triclinic C16H23N3O5 in P1 / r2SCAN+rVV10 / distance between the nearest hydrogen and oxygen atoms 0.98 Å / distance between the nearest hydrogen and nitrogen atoms 1.01 Å / distance between the nearest carbon and hydrogen atoms 1.08 Å / distance between the nearest carbon and oxygen atoms 1.22 Å / distance between the nearest carbon and nitrogen atoms 1.29 Å / nearest-neighbour spacing d(C–C) 1.38 Å